DFT results

PBEsol's bands and phonons, by Fröhlich's formula predicts that rhombohedral NaGeB₃ (R3̄m) has a Fröhlich polaron coupling constant (electron or hole, whichever is larger) of 0.80.